First-principles data

CuSrAsF7 in P-1 / DFT-r2SCAN / calculated least direct gap 2.53 eV
V2AlO4 in I4_1md / r2SCANh / calculated least direct gap 1.34 eV / density 4.59 g/cm³ / energy above competing phases -49 meV/atom
B34O9S28 in R3 / DFT-HSE06 / calculated least direct gap 3.63 eV
CsAl(PO4)F in P3 / HSEsol / calculated least direct gap 6.83 eV / density 3.36 g/cm³
MgSb2SiTe6 in P-3 / r2SCAN+rVV10 / calculated least direct gap 0.55 eV
RbScC2O6 in C2/c / DFT-HSE06 / calculated least direct gap 6.01 eV
Rh2GeS5 in C2 / r2SCAN+rVV10 / calculated least direct gap 0.52 eV
InCoBaO4 in P2_12_12_1 / r2SCAN+U / calculated least direct gap 1.71 eV
Y2SbO5 in P-1 / r2SCAN+rVV10 / calculated least direct gap 2.73 eV
InPaO4 in C2/c / DFT-HSE06 / calculated least direct gap 4.62 eV
Mn2TiWO6 in P1 / DFT-HSE06 / calculated least direct gap 1.83 eV / density 6.50 g/cm³ / energy above competing phases 102 meV/atom
FeMgCaTe3 in Cc / DFT-r2SCAN / calculated least direct gap 0.75 eV
Rh3As13 in R-3, nonmagnetic calculation / r2SCAN+rVV10 / calculated least direct gap 0.29 eV
V2MnF6 in P4_2/mnm / r2SCAN+U / calculated least direct gap 2.12 eV
NbPtLaO6 in P2_1/m / DFT-r2SCAN / calculated least direct gap 1.32 eV
Al2BeY2O7 in P-42_1m / DFT-HSE06 / calculated least direct gap 6.08 eV / calculated band gap with spin-orbit coupling 5.90 eV